DFT results

[HSE06] wurtzite AlN (P63mc), Li on Al's site next to Sc on Al's site, charge +1, spin 3/2, about Cs symmetry, nucleus: Al with 4 N at 1.87 to 1.89 Å, 5.1 Å from the atom with the most spin, mean of 2 alike (remark: the isotropic part lacks core polarization): smallest-magnitude principal value of the ²⁷Al hyperfine tensor = -8.46 MHz, ²⁷Al principal hyperfine constant A_ii (middle in magnitude) = -9.45 MHz, largest-magnitude principal component of A(²⁷Al) = -9.54 MHz
[HSE06 on r²SCAN geometries] Ga-Zn-O in the amorphous phase (Ga:Zn at. ratio 1:2), Zn atom (with a share of the trapped electrons; neighbours O at 1.94, 2.00 and 2.21 Å; nearest metal Zn at 2.48 Å; 2.31 Å from the defect) at interstitial H (charge -1; as a hydroxyl; nearest metals Zn at 2.3 Å, Zn at 2.4 Å, Zn at 2.6 Å, Zn at 2.7 Å and Ga at 3.0 Å) (remark: such values missed their lab check; a learned potential made the glass; metals trap two of the electrons, and in HSE06 such forms are almost never as stable as charge +1; includes a lasting rearrangement of the glass): ⁶⁷Zn quadrupolar coupling constant C_Q = 25.0 MHz, asymmetry parameter of the nuclear quadrupole interaction = 0.58
[HSE06] monoclinic ZrO2 (P21/c), Mg on Zr's site next to Nb on Zr's site, charge -2, spin 1/2, about C1 symmetry, nucleus: Nb with 7 O at 1.99 to 2.28 Å, part of the defect and with the most spin (remark: transition-metal guests' couplings missed their lab check; the orbital term is left out, and may be large): axial part (A∥ − A_iso)/2 of the niobium-93 hyperfine tensor = 103 MHz
[optB88-vdW on rev-vdW-DF2 geometries] bare hexagonal La2O3(0001), ordered monolayer of the amine C10H6F17N (R-NH2 → RNH2*, R = 1H,1H,2H,2H-perfluorodecyl), 2.99 molecules per nm², 2 per cell (remark: not checked against measurements): grafting energy per molecule from the vapour onto the ungrafted surface (favourable when negative) = -1.95 eV
[rev-vdW-DF2] clean platinum (111) surface, ordered monolayer of the phosphonic acid C11H25O3P (R-PO(OH)2 → RPO3H* + ½ H2, R = undecyl), 5 molecules per nm², 1 per cell (remark: not checked against measurements): substrate workfunction (WF) before SAM deposition = 5.98 eV
[PBEsol ΔSCF on r²SCAN+rVV10 geometries] β-Si₃N₄ (0001) with surface densities of 6.0 nm⁻² for NH₂ and 6.0 nm⁻² for NH, surface N atom (bonded to H and Si, and to Si of the adsorbate; accepting an H bond from N, donating an H bond to N; 0.1 Å above the adsorbate-free surface's top heavy atom) beside the adsorbed product of the step N-H* + SiH(NMe2)3 → N-Si(NMe2)3* + H2, coverage 0.67 per nm² (remark: its lab check passed, but had no case like this; the product may have lower forms): E_B(N 1s) (adsorbate-free surface E_vac = 0, calibrated to one experimental line) = 401.32 eV, ΔE_B(N 1s) relative to the substrate line = 0.77 eV
[rev-vdW-DF2] α-cristobalite SiO₂(101) surface with 4.9 single silanol groups per nm², band of the Si-O stretch of OH bonded to Si (mixed with the bend of OH bonded to Si; motion of the slab's own bonds; the lower in wavenumber of 2 such; one mode per cell) at the reacting site after the step O-HfCl3* + iPrOH → O-HfCl2(OiPr)* + HCl (earlier: HfCl4 binds at O-H and loses Cl as HCl), 1.6 nm² cell (remark: the product may have lower forms): average length of the bonds undergoing the stretching vibration = 1.636 Å
[r²SCAN] amorphous Ga-Zn oxide (Ga:Zn = 1:5), O atom (bonded to 1 Ga and 2 Zn; 2.91 Å from the defect) at an O vacancy holding two H (charge +2; as one H on metal and a hydroxyl; the missing O was bonded to 1 Ga and 3 Zn; nearest metals Ga at 1.8 Å, Zn at 1.9 Å, Zn at 2.5 Å, Ga at 3.2 Å and Zn at 3.2 Å) (remark: such values missed their lab check; a learned potential made the glass): ¹⁷O quadrupolar coupling constant C_Q = 3.60 MHz, asymmetry parameter of the nuclear quadrupole interaction = 0.35
[r²SCAN+rVV10] O₃ adsorbate on pristine zb ZnS(110), no passivation, coverage 0.82 per nm², reacted: split into 3 × O (on S and Zn), 2 O-O bonds opened (remark: this method missed its lab check; other products may be lower): ΔE_ads, reactive, from the gas phase (exothermic < 0) = -6.85 eV
[PBEsol] amorphous InGaZnO₄ slab bearing 6.9 OH per square nanometer of surface, band of the skeletal bend at O bonded to Al, C and Ga (mixed with the Al-O stretch of O bonded to Al, C and Ga; one mode per cell) at the reacting site before the step O-AlMe(OiPr)* + H2O → O-Al(OH)(OiPr)* + CH4 (earlier: AlMe2(OiPr) monomer binds at O-H and loses Me as CH4), 1.2 nm² cell (remark: not checked against measurements; one small patch, and a learned potential made the glass; rough, from few k-points): total in-plane IR intensity per cell (both components added) = 58 km/mol
[harmonic transition-state theory on r²SCAN+rVV10//rev-vdW-DF2] elementary step Rh(CH₂CHCH₂)(CO)₂* → H* + Rh(CH₂CHCH)(CO)₂* on an Si-terminated MnP-type RhSi(011) slab (lattice setting b < a < c) carrying 12.6 preadsorbed Si per nm², 1.58 nm² cell (remark: the same calculation in rev-vdW-DF2 missed its lab check on clean surfaces' barriers; the surface itself rearranges; the search may have missed a lower arrangement of the layer; may be too fast, as any rise to the separated fragments isn't counted): log10 of the fraction of gas-phase collisions with the surface that lead to reaction at 300 °C = 0.0
[r²SCAN ΔSCF] zircon-type HfSiO₄, complex of antisite Si on the Hf sublattice and a substitutional Ti impurity at the Hf site, charge 0, atom: Ti with 8 O at 1.86 to 2.69 Å, part of the defect (remark: such values missed their lab check, which had only other elements): Ti 2p core-level shift with respect to Ti_Hf in the 0 charge state = -0.24 eV, initial-state component of the Ti 2p XPS chemical shift, referenced to titanium substituting for hafnium in the 0 charge state = -0.38 eV, core-hole screening contribution to the Ti 2p binding-energy shift with respect to substitutional Ti_Hf with charge 0 = 0.14 eV
[HISS] Si vacancy (V_Si) near the interface of a coherent Si₀.₅Ge₀.₅ film on Si(001), 4.8 Å into the Si from interface 1, at a site bonded to 4 Si (remark: one site in one model; shallow levels aren't counted): q(E_F = E_VBM), Si₀.₅Ge₀.₅ = 0.00 e, stable charge state at the CBM of Si₀.₅Ge₀.₅ = -2 e
[HSE06 ΔSCF] (110) silicon with HfO₂ over an interlayer of SiO₂, Hf atom (bonded to 5 O at 1.97 to 2.16 Å; 2.1 Å from the defect's centre; 3.2 Å into the amorphous HfO2 from the SiO2/HfO2 interface nearest the channel's upper face) at an O vacancy (charge 0; 2.9 Å into the amorphous HfO2 from the SiO2/HfO2 interface nearest the channel's upper face) in a stack (remark: atoms' shifts narrowly missed their lab check; one small model of the interface; without the defect, a final state kept from drawing electrons into an empty level; a final state kept from drawing electrons into an empty level; the frozen core made Hf's shifts 21% too large in test molecules): ΔBE (Hf 4f, same atom, with defect minus without) = -0.54 eV
[HSE06-D3//r²SCAN+rVV10] HBr adsorbed on As-S dimer-terminated GaAs(100)-(2×2), coverage 0.78 per nm², intact (remark: not checked against measurements): adsorption energy (negative if bound) = -0.48 eV
[HSE06] α-Al₂O₃ (R-3c, #167), substitutional Ta impurity at the Al site, charge -3, spin 1/2, about C1 symmetry, nucleus: Ta with 6 O at 2.10 to 2.24 Å, part of the defect and with the most spin (remark: this charge is never the stable one): spin density integrated over the atom's Voronoi cell = 0.651 electrons, N_s↑ − N_s↓ in the atom's PAW sphere = 0.115 electrons, PAW-sphere p spin population of the atom = 0.001 electrons, N_d↑ − N_d↓ in the atom's PAW sphere = 0.629 electrons, f-projected spin magnetization within the atom's PAW sphere = 0.002 electrons
[RPBE//rev-vdW-DF2] the reaction Al(CH3)2* + NiCl2* → Al(CH3)2Cl* + NiCl* on Ni(111) (remark: this method puts whole depositions too far uphill; a bond is so stretched that an adsorbate may be little more than its pieces; a pose with a barely broken bond is lower): reaction energy with each species adsorbed separately = 0.36 eV
[r²SCAN+rVV10//rev-vdW-DF2] AlH₃Cl(ads) → AlH₂Cl(ads) + H(ads) on Al/Cu-terminated θ-CuAl₂(101) (remark: the same calculation in rev-vdW-DF2 missed its lab check): energy barrier for the surface reaction from the adsorbed initial state = 0.24 eV
[harmonic transition-state theory on r²SCAN+rVV10//rev-vdW-DF2] surface reaction Co(CH₃C(O)CC(CH₃)O)_ads → Co_ads + CH₃C(O)CC(CH₃)O_ads on Co/Si-terminated CoSi₂(110) (remark: the same calculation in rev-vdW-DF2 missed its lab check on barriers; the surface itself rearranges; the barrier may be too low, as DFT didn't follow the whole path): base-10 logarithm of the per-site reverse rate constant in s⁻¹ at 300 °C and unit coverages = 5.4
[r²SCAN+rVV10] Co_6 on OH-covered monoclinic HfO₂(-111) (terminal OH: 2.3 nm⁻², bridging OH: 2.3 nm⁻²), lowest heaped or upright form: shortest intracluster Co–Co distance = 2.21 Å, shortest interatomic distance to O in the surface = 1.99 Å, cluster net charge from Bader analysis = 0.49 e, total Hirshfeld spin moment of the cluster = 12.1 Bohr magnetons, adhesion energy of the cluster to the support, without cluster relaxation energy (positive = attractive) = 5.32 eV
[a collision-limit estimate on r²SCAN-D4//PBE0-D3(BJ)] gas-phase reaction CaMe2 → CaMe + Me (remark: not checked against measurements): log10 of an upper bound on the high-pressure rate constant in s⁻¹ at 200 °C = -5.3, log10 of an upper bound on the high-pressure rate constant in s⁻¹ at 300 °C = -1.6, log10 of an upper bound on the high-pressure rate constant in s⁻¹ at 400 °C = 1.0
[HISS] O vacancy–N complex in the interface region of SiO₂ on Si(001), model no. 3, 0.3 Å into the Si from interface 1 (remark: one site in one model; includes a wider rearrangement of the stack; its depth differs with its charge; the same calculation in HSE06 missed its lab check): ε(+1/-1) − E_VBM, Si = 0.75 eV
[DD-r²SCAN] GaN, interstitial Ta, net spin 1 μB at charge +4 and 0 μB at charge +3, in a metastable form at charge +4 (remark: the same atoms are lower as another defect; an unsure charge correction; such values missed their lab check): lattice relaxation energy in charge state +4, starting from the relaxed structure of charge state +3 = 0.73 eV, S (q = +4, from the q = +3 geometry) = 23, effective phonon energy ħΩ in charge state +4, along the +4/+3 configuration coordinate = 27 meV, lattice relaxation energy in charge state +3, starting from the relaxed structure of charge state +4 = 0.79 eV, S (q = +3, from the q = +4 geometry) = 25, effective phonon energy ħΩ in charge state +3, along the +4/+3 configuration coordinate = 28 meV
[r²SCAN+rVV10//rev-vdW-DF2] Al(CH₃)₂Cl* → Al(CH₃)₂* + Cl* on Al/Ni-terminated NiAl(110) with 3.0 EtCp/nm² preadsorbed, 1.64 nm² cell (remark: the same calculation in rev-vdW-DF2 missed its lab check on clean surfaces' barriers; getting through the layer probably has a higher barrier): E_TS relative to the gas-phase reactant = 0.03 eV
[r²SCAN with HSE06 band edges] Al7BN8 (Cm), interstitial W, an ordered alloy (remark: a lower state may be missing; such peaks were too low in GaN): peak emission energy E_em for electron capture at charge +1 (if radiative) = 1.94 eV
[B3LYP-D4/C-PCM] transition state 1 of OH⁻ cleaving the Si-C bond between Si(OH)₃ and CH₃ in an organosilicate low-k dielectric cluster model, in water, 4 further explicit waters, etchant at 1 mol/L, associative path; at this point: Si-O forms: length of the Si–C bond to the leaving group = 1.862 Å, imag. freq. (abs. value) = 189 cm^-1, d(Si–O) of the forming bond = 2.314 Å, angle between the incoming and leaving groups at the reaction center = 84 °
[PBEsol ΔSCF on r²SCAN geometries] zircon-type ZrSiO₄, complex of a substitutional F impurity at the O site and a Si vacancy, charge -3, atom: F with 2 Zr at 2.04 to 2.23 Å and 2 O at 2.41 to 2.59 Å, part of the defect (remark: such values missed their lab check, which had only other elements): F 1s core-level shift with respect to F_O in the +1 charge state = -4.19 eV
[r²SCAN+rVV10] anatase-phase TiO₂ in which 1 La and 1 V replace Ti atoms in a cell of 16 formula units, lowest arrangement found, stress-free (remark: this method missed its lab check; the rutile cell is partly reconstructed; the rutile cell can't hold a distortion that may lower it; these methods wrongly put other TiO2 phases below rutile): energy relative to rutile = -2.6 meV per formula unit
[B2GP-PLYP-D3(BJ)//ωB97X-D3(BJ)] gas-phase dissociative ionization e⁻ + SbMe2(tBu) → SbMe2 + tBu⁺ + 2 e⁻ (remark: not checked against measurements): reaction threshold energy from thermochemistry at 0 K = 8.87 eV
[ωB97M-V/C-PCM//B3LYP-D4] aqueous cleavage of the Si-H bond of SiH2(CH3)-H (a cluster model of hydrogen-rich SiC or SiCO) by F⁻, 3 further explicit waters, etchant at 1 mol/L, associative path (remark: this method missed its lab check): Δ‡G at 25 °C (greatest increase from the reactants or any preceding local minimum) = 105.8 kJ/mol, log10 k (Eyring, per bond, k in s⁻¹, 25 °C, 1 M etchant) = -5.7
[PBEsol on HSE06 geometries] ordered Hf₀.₅Zr₀.₅O₂ (Pc, #7), complex of a substitutional Ga impurity at the Hf site and a substitutional W impurity at the Hf site, polar orthorhombic phase, Hf and Zr in alternate (001) planes, charge -1, spin 1, about C1 symmetry, nucleus: O with 1 W at 1.99 Å and 2 Zr at 2.03 to 2.14 Å, 1.99 Å from the atom with the most spin: isotropic ¹⁷O HFCC = 2.04 MHz, anisotropic ¹⁷O hyperfine coupling constant b (A∥ = a + 2b) = 2.40 MHz, e²qQ/h for ¹⁷O = -2.32 MHz, spin density integrated over the atom's Voronoi cell = 0.072 electrons
[transition-state theory on r²SCAN+rVV10] Ge(111) with every top Ge atom bearing a single F, etch step (*Ge)2GeF2 + HCl(g) → (*Ge)GeClF2 + *GeH (HCl breaking the Ge-Ge back bond; once the site has reacted with 1 F2), 1.25 nm² cell (remark: this method missed its lab check on barriers; an adsorbed atom starts beneath the surface; other bonds change too): common logarithm of the reaction frequency per free site in s⁻¹ at 25 °C, gas supplied at 1 Torr = -13.3, common logarithm of the reaction frequency per free site in s⁻¹ at 250 °C, gas supplied at 1 Torr = -6.0, common logarithm of the reaction frequency per free site in s⁻¹ at 600 °C, gas supplied at 1 Torr = -2.0, log10 k (k in s⁻¹) at 25 °C, starting from the adsorbed state = -7.6, log10 k (k in s⁻¹) at 250 °C, starting from the adsorbed state = 1.2